First-principles data

r²SCAN on r²SCAN+rVV10 geometries run on N substituting for O at the 180° domain wall on (100) in ferroelectric orthorhombic (Pca2_1) ZrO₂, with the tetragonal pattern reversed and the polar layers in register, charge -1, defect at (0.25, 0.75, 0.25) of the non-polar parent's cell, 3-fold O site, one defect per 51 Å² of wall (remark: not checked against measurements; the wall slides freely from some places; uncorrected for its images' field, which can attract the wall) finished: binding energy to the wall (positive if they attract) = 0.030 eV
HSE06 on r²SCAN+rVV10 geometries run on B-for-Al and O-for-N co-substitution pair at the (10-10) 180° domain wall of wurtzite-structure AlN, the zigzag inversion boundary IDB*, charge +1, defect at (0.333, 0.667, 0) and (-0.333, 0.333, 0) of the non-polar parent's cell, one defect per 93 Å² of wall (remark: not checked against measurements; uncorrected for its images' field, which can attract the wall) finished: binding energy to the wall (positive if they attract) = 0.366 eV, size of its energy difference between the two domains = 0.000 eV
r²SCAN on r²SCAN+rVV10 geometries run on lanthanum substituting for aluminum at the 180-degree domain wall on (21-30) in wurtzite AlN, an IDB* with a kink every 2½ cells, whose step moves those kinks, charge 0, one defect per 82 Å² of wall (remark: not checked against measurements; a deeper place may be missing) finished: binding energy to the wall (positive if they attract) = 0.082 eV
HSE06 on r²SCAN+rVV10 geometries run on O vacancy at the 180° domain wall on (100) in polar orthorhombic (Pca2₁) HfO₂, with the tetragonal pattern reversed and the polar layers in register, charge +1, defect at (0.25, 0.75, 0.25) of the non-polar parent's cell, 3-fold O site, one defect per 51 Å² of wall (remark: not checked against measurements; the wall slides freely from some places; uncorrected for its images' field, which can attract the wall) finished: binding energy to the wall (positive if they attract) = 0.615 eV
r²SCAN on r²SCAN+rVV10 geometries run on Ga in place of Al at the 180° domain wall on (10-10) in wurtzite AlN, the zigzag inversion boundary IDB*, charge 0, one defect per 185 Å² of wall (remark: not checked against measurements) finished: binding energy to the wall (positive if they attract) = 0.001 eV, size of its energy difference between the two domains = 0.000 eV
r²SCAN on r²SCAN+rVV10 geometries run on Zr_Ti substitutional defect at the 180° DW on (100) in tetragonal PbTiO₃, with a and b clamped to SrTiO3, charge 0, defect at (0.5, 0.5, 0.5) of the non-polar parent's cell, one defect per 145 Å² of wall (remark: not checked against measurements) finished: binding energy to the wall (positive if they attract) = 0.085 eV, size of its energy difference between the two domains = 0.000 eV
r²SCAN+rVV10 run on lanthanum substituting for zinc at the 180-degree domain wall on (21-30) in wurtzite ZnO, an IDB* with a kink every 2½ cells, whose step moves those kinks, charge +1, one defect per 89 Å² of wall (remark: not checked against measurements; uncorrected for its images' field, which can attract the wall) finished: binding energy to the wall (positive if they attract) = 0.108 eV, size of its energy difference between the two domains = 0.000 eV
LDA on r²SCAN+rVV10 geometries run on proton bound to O at the 180° domain wall on (11-20) in R3c LiNbO3, the Y wall, charge +1, defect at (0.25, 0.625, 0.875) of the non-polar parent's rhombohedral cell, one defect per 82 Å² of wall (remark: not checked against measurements; the defect changes its form as the wall passes; uncorrected for its images' field, which can attract the wall) finished: binding energy to the wall (positive if they attract) = 0.080 eV, size of its energy difference between the two domains = 0.011 eV
LDA on r²SCAN+rVV10 geometries run on Zr substituting for Hf at the 180° domain wall on (010) in ferroelectric orthorhombic (Pca2_1) HfO₂, with the tetragonal pattern kept and the polar layers in register, at +1% biaxial strain across the polar axis, charge 0, defect at (0, 0, 0) of the non-polar parent's cell, one defect per 53 Å² of wall (remark: not checked against measurements) finished: binding energy to the wall (positive if they attract) = 0.025 eV, size of its energy difference between the two domains = 0.000 eV
LDA on r²SCAN+rVV10 geometries run on N in place of O at the head-to-tail 90° domain wall on (011) in polar orthorhombic (Pca21) HfO2, a twin that exchanges b and c, by the operation (a,c,b), charge -1, defect at (0.25, 0.75, 0.75) of the non-polar parent's cell, 3-fold O site, one defect per 74 Å² of wall (remark: not checked against measurements; the periodic cell distorts the wall's potential step; the wall slides freely from some places; uncorrected for its images' field, which can attract the wall) finished: binding energy to the wall (positive if they attract) = 0.141 eV
LDA on r²SCAN+rVV10 geometries run on Sr substituting for Hf at the 180° domain wall on (010) in ferroelectric orthorhombic (Pca2_1) HfO₂, with the tetragonal pattern kept and the polar layers in register, charge -2, defect at (0, 0, 0) of the non-polar parent's cell, one defect per 53 Å² of wall (remark: not checked against measurements; the wall slides freely from some places; uncorrected for its images' field, which can attract the wall) finished: binding energy to the wall (positive if they attract) = 0.262 eV
PBEsol on r²SCAN+rVV10 geometries run on Si in place of Hf paired with a vacancy of O at the 180° domain wall on (010) in polar orthorhombic (Pca21) Hf0.5Zr0.5O2, with the tetragonal pattern reversed and the polar layers in register, which is locally Pbca, cations ordered in planes that alternate along c, charge 0, defect at (0, 0, 0) and (0.25, -0.25, -0.25) of the non-polar parent's cell, 3-fold O site, one defect per 53 Å² of wall (remark: not checked against measurements; the defect partly reverses its neighbours) finished: binding energy to the wall (positive if they attract) = -0.022 eV, size of its energy difference between the two domains = 0.050 eV
r²SCAN+rVV10 run on proton bound to O at the 180° domain wall on (100) in tetragonal BaTiO3, with a and b clamped to SrTiO3, charge +1, defect at (0.5, 0.5, 0) of the non-polar parent's cell, one defect per 65 Å² of wall (remark: not checked against measurements; uncorrected for its images' field, which can attract the wall) finished: binding energy to the wall (positive if they attract) = 0.030 eV, size of its energy difference between the two domains = 0.000 eV
LDA on r²SCAN+rVV10 geometries run on Li in place of Al at the 180° domain wall on (10-10) in wurtzite AlN, the zigzag inversion boundary IDB*, charge -2, one defect per 93 Å² of wall (remark: not checked against measurements; uncorrected for its images' field, which can attract the wall) finished: binding energy to the wall (positive if they attract) = 0.257 eV, size of its energy difference between the two domains = 0.000 eV
r²SCAN+rVV10 run on vacancy of O at the 180° domain wall on (11-20) in R3c LiNbO3, the Y wall, charge +2, defect at (0.875, 0.25, 0.625) of the non-polar parent's rhombohedral cell, one defect per 82 Å² of wall (remark: not checked against measurements; uncorrected for its images' field, which can attract the wall) finished: binding energy to the wall (positive if they attract) = 0.145 eV, size of its energy difference between the two domains = 0.000 eV
HSE06 on r²SCAN+rVV10 geometries run on Na_Pb defect at a head-to-tail 90° (101) domain wall in tetragonal PbTiO₃, charge -1, defect at (0, 0, 0) of the non-polar parent's cell, one defect per 89 Å² of wall (remark: not checked against measurements; the periodic cell distorts the wall's potential step; uncorrected for its images' field, which can attract the wall) finished: binding energy to the wall (positive if they attract) = 0.050 eV, size of its energy difference between the two domains = 0.001 eV
r²SCAN on r²SCAN+rVV10 geometries run on carbon substituting for nitrogen at the 180-degree domain wall on (10-10) in wurtzite AlN, the zigzag inversion boundary IDB*, at +4% biaxial strain across the polar axis, charge -1, one defect per 94 Å² of wall (remark: not checked against measurements; uncorrected for its images' field, which can attract the wall) finished: binding energy to the wall (positive if they attract) = 0.042 eV, size of its energy difference between the two domains = 0.000 eV
r²SCAN on r²SCAN+rVV10 geometries run on Al substituting for Hf at the 180° domain wall on (110) in ferroelectric orthorhombic (Pca2_1) Hf₀.₅Zr₀.₅O₂, with the tetragonal pattern reversed and the polar layers in register, cations ordered in planes that alternate along c, charge -1, defect at (0, 0, 0) of the non-polar parent's cell, one defect per 74 Å² of wall (remark: not checked against measurements; uncorrected for its images' field, which can attract the wall) finished: binding energy to the wall (positive if they attract) = 0.085 eV, size of its energy difference between the two domains = 0.000 eV
r²SCAN on r²SCAN+rVV10 geometries run on Ce in place of Al at the 180° domain wall on (11-20) in wurtzite AlN, the armchair inversion boundary, charge +1, one defect per 107 Å² of wall (remark: not checked against measurements; uncorrected for its images' field, which can attract the wall) finished: binding energy to the wall (positive if they attract) = 0.047 eV, size of its energy difference between the two domains = 0.000 eV
r²SCAN on r²SCAN+rVV10 geometries run on O vacancy at the 180° domain wall on (010) in polar orthorhombic (Pca2₁) Hf₀.₅Zr₀.₅O₂, with the tetragonal pattern reversed and the polar layers in register, which is locally Pbca, cations ordered in planes that alternate along c, charge +2, defect at (0.25, 0.25, 0.25) of the non-polar parent's cell, 4-fold O site, one defect per 53 Å² of wall (remark: not checked against measurements; uncorrected for its images' field, which can attract the wall) finished: binding energy to the wall (positive if they attract) = 0.000 eV, size of its energy difference between the two domains = 0.070 eV
LDA on r²SCAN+rVV10 geometries run on a vacancy of Pb at the 180° domain wall on (100) in tetragonal PbTiO3, with a and b clamped to SrTiO3, charge -2, defect at (0, 0, 0) of the non-polar parent's cell, one defect per 65 Å² of wall (remark: not checked against measurements; uncorrected for its images' field, which can attract the wall) finished: binding energy to the wall (positive if they attract) = 0.198 eV, size of its energy difference between the two domains = 0.000 eV
r²SCAN+rVV10 run on Y_Hf–V_O pair at the 180° (100) DW in polar o-phase Hf₀.₅Zr₀.₅O₂ (Pca2_1), with the tetragonal pattern reversed and the polar layers in register, cations ordered in planes that alternate along c, charge +1, defect at (0, 0, 0) and (-0.25, -0.25, 0.25) of the non-polar parent's cell, 3-fold O site, one defect per 51 Å² of wall (remark: not checked against measurements; the wall doesn't stay at some places; the wall slides freely from some places; the wall is held partway through a step, so it depends on the defects' spacing; uncorrected for its images' field, which can attract the wall) finished: binding energy to the wall (positive if they attract) = 1.080 eV
HSE06 on r²SCAN+rVV10 geometries run on H substituting for O at the 180° domain wall on (010) in ferroelectric orthorhombic (Pca2_1) HfO₂, with the tetragonal pattern kept and the polar layers in register, charge +1, defect at (0.25, 0.75, 0.25) of the non-polar parent's cell, 3-fold O site, one defect per 53 Å² of wall (remark: not checked against measurements; uncorrected for its images' field, which can attract the wall) finished: binding energy to the wall (positive if they attract) = 0.046 eV, size of its energy difference between the two domains = 0.006 eV
LDA on r²SCAN+rVV10 geometries run on Gd substituting for Zr at the 180° domain wall on (100) in ferroelectric orthorhombic (Pca2_1) ZrO₂, with the tetragonal pattern reversed and the polar layers in register, charge -1, defect at (0, 0, 0) of the non-polar parent's cell, one defect per 51 Å² of wall (remark: not checked against measurements; uncorrected for its images' field, which can attract the wall) finished: binding energy to the wall (positive if they attract) = 0.157 eV, size of its energy difference between the two domains = 0.000 eV
r²SCAN+rVV10 run on Al substituting for Hf at the 180° domain wall on (010) in ferroelectric orthorhombic (Pca2_1) HfO₂, with the tetragonal pattern reversed and the polar layers in register, which is locally Pbca, at -2% biaxial strain across the polar axis, charge -1, defect at (0, 0, 0) of the non-polar parent's cell, one defect per 52 Å² of wall (remark: not checked against measurements; uncorrected for its images' field, which can attract the wall) finished: binding energy to the wall (positive if they attract) = 0.019 eV, size of its energy difference between the two domains = 0.000 eV
LDA on r²SCAN+rVV10 geometries run on F substituting for O at the 180° domain wall on (010) in ferroelectric orthorhombic (Pca2_1) HfO₂, with the tetragonal pattern kept and the polar layers in register, charge +1, defect at (0.25, 0.25, 0.25) of the non-polar parent's cell, 4-fold O site, one defect per 53 Å² of wall (remark: not checked against measurements; uncorrected for its images' field, which can attract the wall) finished: binding energy to the wall (positive if they attract) = 0.504 eV, size of its energy difference between the two domains = 0.001 eV
LDA on r²SCAN+rVV10 geometries run on Sc in place of Hf at the 180° domain wall on (010) in polar orthorhombic (Pca21) Hf0.5Zr0.5O2, with the tetragonal pattern kept and the polar layers in register, cations ordered in planes that alternate along c, charge -1, defect at (0, 0, 0) of the non-polar parent's cell, one defect per 53 Å² of wall (remark: not checked against measurements; uncorrected for its images' field, which can attract the wall) finished: binding energy to the wall (positive if they attract) = 0.001 eV, size of its energy difference between the two domains = 0.001 eV
LDA on r²SCAN+rVV10 geometries run on Nb-site Ta at the (11-20) 180° domain boundary in R3c LiNbO₃, the Y wall, charge 0, defect at (0, 0, 0) of the non-polar parent's rhombohedral cell, one defect per 82 Å² of wall (remark: not checked against measurements) finished: binding energy to the wall (positive if they attract) = 0.024 eV, size of its energy difference between the two domains = 0.001 eV
HSE06 on r²SCAN+rVV10 geometries run on Sc in place of Al paired with Sc in place of Al at the 180° domain wall on (10-10) in wurtzite AlN, the zigzag inversion boundary IDB*, charge 0, defect at (0.333, 0.667, 0) and (-0.667, -0.333, 0) of the non-polar parent's cell, one defect per 93 Å² of wall (remark: not checked against measurements) finished: binding energy to the wall (positive if they attract) = 0.065 eV, size of its energy difference between the two domains = 0.000 eV
r²SCAN on r²SCAN+rVV10 geometries run on Nb_Ti substitutional defect at the 180° DW on (110) in tetragonal PbTiO₃, with a and b clamped to SrTiO3, charge +1, defect at (0.5, 0.5, 0.5) of the non-polar parent's cell, one defect per 91 Å² of wall (remark: not checked against measurements; uncorrected for its images' field, which can attract the wall) finished: binding energy to the wall (positive if they attract) = 0.061 eV, size of its energy difference between the two domains = 0.000 eV
r²SCAN+rVV10 run on fluorine substituting for nitrogen at the 180-degree domain wall on (10-10) in wurtzite GaN, the zigzag inversion boundary IDB*, charge +2, one defect per 99 Å² of wall (remark: not checked against measurements; uncorrected for its images' field, which can attract the wall) finished: binding energy to the wall (positive if they attract) = 0.365 eV, size of its energy difference between the two domains = 0.000 eV
r²SCAN+rVV10 run on N-site O impurity paired with one Ga vacancy at the (10-10) wall between 180° domains in wurtzite GaN, the zigzag inversion boundary IDB*, charge -2, defect at (0.333, 0.667, 0) and (-0.333, 0.333, 0) of the non-polar parent's cell, one defect per 99 Å² of wall (remark: not checked against measurements; uncorrected for its images' field, which can attract the wall) finished: binding energy to the wall (positive if they attract) = 0.682 eV, size of its energy difference between the two domains = 0.000 eV